Computed values

According to PBE+rVV10L, Pb substituting for In in In4Sb3As (P-43m) (1 in 16) (remark: doubtful) has a net spin magnetic moment per cell of 0.246 μ_B and a maximum atom-resolved spin moment of 0.026 μ_B. According to DFT-PBE, P substituting for C in 3C-SiC (F-43m) (6.25% P) (remark: doubtful) has a net spin magnetic moment per cell of 0.339 μ_B and a maximum atom-resolved spin moment of 0.003 μ_B. According to DFT (r2SCAN), the neutral iodine vacancy (4-fold site) in Cu₂CsI₃ (Cmcm) (cell size N_atoms = 24) has a net spin magnetic moment per cell of 1 μ_B and a maximum atom-resolved spin moment of 0.064 μ_B. According to DFT-PBE, gold replacing beryllium in beta-quartz BeF₂ (substitution level 1/9) has a net spin magnetic moment per cell of 1 μ_B and a maximum atom-resolved spin moment of 0.635 μ_B. According to PBE+D3, aluminum replacing silicon (site 3 of 3) in SiO₂ (C2) (substitution level 1/8) has a net spin magnetic moment per cell of 1 μ_B and a maximum atom-resolved spin moment of 0.160 μ_B. According to r2SCAN+D3(BJ)-ATM, the neutral zinc vacancy (site 1 of 3) in Zn₃TeO₆ (R3) (cell size N_atoms = 40) has a net spin magnetic moment per cell of 2 μ_B and a maximum atom-resolved spin moment of 0.243 μ_B. At the DFT-PBEsol level, the neutral nitrogen vacancy (site 1 of 8) in ordered Ge₀.₅Si₂.₅N₄ (Pm) (cell size N_atoms = 28) shows a net spin magnetic moment per cell of 0.957 μ_B and a maximum atom-resolved spin moment of 0.197 μ_B. At the DFT-PBEsol level, the neutral lithium vacancy in ZrLi₂F₆ (P-31m) (cell size N_atoms = 27) shows a net spin magnetic moment per cell of 0.999 μ_B and a maximum atom-resolved spin moment of 0.082 μ_B.